compound & space group & functional & remark & energy of mixing from Zr2Pt2GaAl and Zr2Ir2GaAl in the P-6m2 structure [meV/atom] \\
\hline
Al$_2$Ga$_2$Pt$_3$IrZr$_4$ & Imm2 & DFT-PBEsol & doubtful: the cell and its end members may not have kept one structure & -2.143 \\
AlGaPtIrZr$_2$ & Amm2 & PET-OMAD-S (machine-learned potential) & - & -4.791 \\